{"formula": "Si(100)-(2×1):H with one H on each dimer atom", "case": "etch step F2(g) → F (on a further Si and a further Si) + F (on its neighbour Si), with the surface's Si-Si parted (the first reaction of F2 near the Si-Si back bond of (*Si)2(*SiH)SiF), 1.18 nm² surface cell", "xc": "r2SCAN+rVV10", "change in zero-point energy from the separated reactants to the product [eV]": 0.05}
{"formula": "clean Si(001)-2×1", "case": "reaction GeH2(g) → GeH2* (addition to dangling bonds; the Ge atom bridges the two sites) at neighbouring atoms of two dimers in one row (bare Ge and bare Ge), 2.36 nm² cell", "xc": "r2SCAN+rVV10", "remark": "a state with two lone dangling bonds may have a lower, spin-polarized form", "zero-point correction to ΔE_rxn, from the separated reactants to the product [eV]": 0.14}